Relaxed structures from a DFT study of Si on Al's site next to Zn on Al's site in Al2O3 (R-3c)

They can include metastable forms, forms that only their symmetry keeps from distorting, and reference structures, such as a clean host or a free molecule. Many lattices were held, and may come from another functional. Learned potentials proposed many of the starting structures, and made any amorphous part.

A supercell with the defect (74 Al, 114 O, 1 Si and 1 Zn atoms, charge -1, net moment 1 μB), relaxed in HSE06:
190
Lattice="4.7596 10.9917 -4.3321 7.1393 -9.6178 -4.3321 -11.8989 -1.374 -4.3321" pbc="T T T"
Al 0.008 -0.003 -11.079
Al 0.002 -2.746 -10.59
Al -2.36 1.361 -10.609
Al 2.383 1.375 -10.589
O -3.192 -0.045 -9.855
O -0.918 -4.135 -9.774
O 1.655 -2.861 -9.752
O -0.697 -1.26 -9.764
O 4.028 -1.261 -9.755
O 1.475 0.002 -9.752
O 6.215 -0.001 -9.757
O -0.695 1.279 -9.781
O 4.03 1.264 -9.753
O -3.112 -5.385 -9.747
O -3.113 -2.861 -9.747
O -3.105 2.842 -9.735
O 1.652 2.856 -9.748
O -0.927 4.115 -9.744
O -3.121 5.367 -9.741
Al -4.787 2.746 -8.952
Al -4.76 -5.497 -8.904
Al -0.007 -5.484 -8.899
Al -2.355 -1.354 -8.877
Al 2.385 -1.373 -8.905
Al 7.139 -1.37 -8.907
Al 0.001 2.742 -8.908
Al 4.762 2.749 -8.912
Al -2.395 6.848 -8.896
Al -4.758 -8.246 -8.425
Al -2.384 -4.111 -8.432
Al 2.376 -4.119 -8.42
Al 0.005 0.005 -8.437
Al 4.775 0.006 -8.412
Al 9.508 0.008 -8.414
Al -2.385 4.101 -8.418
Al 2.375 4.116 -8.428
Al -4.759 8.244 -8.422
Si -4.762 -0.007 -8.169
O -1.623 -2.659 -7.657
O -1.638 -0.051 -7.656
O -3.825 -9.617 -7.59
O -1.651 -8.353 -7.58
O -6.405 -8.35 -7.586
O -4.032 -6.762 -7.581
O 0.724 -6.75 -7.577
O -6.222 -5.506 -7.581
O -1.464 -5.495 -7.587
O 3.302 -5.49 -7.577
O -4.041 -4.24 -7.583
O 0.725 -4.231 -7.585
O 5.492 -4.242 -7.584
O -6.411 -2.634 -7.578
O 3.114 -2.641 -7.589
O 7.875 -2.647 -7.585
O -3.939 -1.357 -7.592
O 0.937 -1.37 -7.588
O 5.672 -1.413 -7.628
O 10.444 -1.37 -7.587
O 3.122 -0.114 -7.576
O 7.858 -0.121 -7.598
O 0.741 1.486 -7.581
O 5.483 1.5 -7.599
O 10.288 1.493 -7.629
O -6.216 2.742 -7.585
O -1.456 2.742 -7.574
O 3.291 2.748 -7.583
O 8.078 2.742 -7.597
O -4.041 3.985 -7.583
O 0.726 4.005 -7.579
O 5.452 4.049 -7.637
O -6.41 5.606 -7.586
O -1.662 5.592 -7.574
O 3.098 5.608 -7.586
O -3.84 6.862 -7.583
O 0.91 6.851 -7.552
O -6.401 8.13 -7.589
O -1.656 8.123 -7.575
O -4.024 9.729 -7.584
O -6.37 -0.097 -7.506
O -4.044 1.441 -7.515
Al -0.025 -2.73 -6.752
Al -7.144 -6.879 -6.734
Al -2.382 -6.866 -6.738
Al 2.375 -6.858 -6.723
Al -4.764 -2.775 -6.705
Al 4.761 -2.754 -6.745
Al 9.523 -2.739 -6.736
Al -2.337 1.341 -6.709
Al -7.153 1.41 -6.701
Al 2.387 1.366 -6.736
Al -4.762 5.492 -6.74
Al -0.008 5.485 -6.73
Al 4.753 5.507 -6.75
Al -2.38 9.615 -6.73
Al 7.14 1.378 -6.622
Al -4.769 -5.504 -6.255
Al -0.004 -5.486 -6.257
Al 4.764 -5.502 -6.255
Al 2.374 -1.39 -6.258
Al 7.143 -1.386 -6.28
Al 0.009 2.744 -6.259
Al -9.528 2.757 -6.258
Al 4.747 2.768 -6.293
Al -2.38 6.87 -6.252
Al 2.369 6.87 -6.258
Al 7.135 6.875 -6.262
Al 2.384 -9.612 -6.243
Al -7.145 -1.388 -6.234
Al -4.751 2.764 -6.233
Zn -2.359 -1.386 -6.058
O 6.379 2.785 -5.569
O 6.315 0.03 -5.539
O 4.037 -9.732 -5.423
O 1.649 -8.128 -5.415
O 6.417 -8.129 -5.425
O -0.931 -6.87 -5.427
O 3.841 -6.866 -5.412
O -3.119 -5.627 -5.412
O 1.653 -5.608 -5.421
O 6.417 -5.611 -5.416
O -5.537 -4.04 -5.416
O -0.738 -4.009 -5.421
O 4.041 -4.023 -5.412
O -3.4 -2.872 -5.373
O -8.065 -2.755 -5.407
O 1.497 -2.78 -5.421
O 6.215 -2.764 -5.423
O -10.238 -1.48 -5.412
O -5.498 -1.486 -5.396
O -0.563 -1.496 -5.376
O 4.019 -1.509 -5.416
O -7.868 0.116 -5.407
O 1.683 0.118 -5.408
O -3.163 0.24 -5.36
O -10.436 1.376 -5.416
O -5.695 1.396 -5.393
O -0.906 1.372 -5.409
O 3.856 1.387 -5.4
O -7.877 2.645 -5.41
O 1.659 2.637 -5.412
O -3.099 2.678 -5.411
O -5.493 4.239 -5.413
O -0.721 4.229 -5.411
O 4.017 4.249 -5.425
O -3.304 5.498 -5.417
O 1.458 5.491 -5.409
O 6.203 5.522 -5.417
O -0.728 6.749 -5.417
O 4.023 6.766 -5.421
O 1.651 8.355 -5.42
O 6.414 8.357 -5.412
O 3.841 9.613 -5.425
Al 4.758 -8.247 -4.574
Al -2.385 -4.141 -4.568
Al 2.39 -4.136 -4.578
Al -9.518 0.003 -4.568
Al 0.032 0.009 -4.561
Al 4.772 -0.027 -4.617
Al -2.375 4.133 -4.569
Al 2.382 4.125 -4.574
Al 4.757 8.247 -4.576
Al -4.771 0.011 -4.543
Al 2.376 -6.888 -4.078
Al -4.765 -2.769 -4.074
Al 4.764 -2.755 -4.094
Al 0.025 -2.738 -4.098
Al -7.141 1.381 -4.072
Al -2.395 1.386 -4.076
Al 2.404 1.377 -4.092
Al 0.005 5.495 -4.092
Al 4.755 5.499 -4.1
O 0.925 -4.115 -3.251
O -1.652 -2.857 -3.262
O -1.448 0 -3.253
O 3.107 5.384 -3.251
O 3.103 -5.391 -3.244
O 3.12 -2.864 -3.239
O -4.031 -1.261 -3.248
O 0.757 -1.257 -3.224
O -6.221 0.004 -3.242
O 3.333 0.009 -3.245
O -4.041 1.278 -3.214
O 0.748 1.265 -3.248
O -1.647 2.86 -3.244
O 3.119 2.863 -3.244
O 0.926 4.117 -3.247
Al -2.374 -1.375 -2.407
Al 2.394 -1.373 -2.402
Al 0.004 2.743 -2.405
Al 0.008 -0.006 -1.922
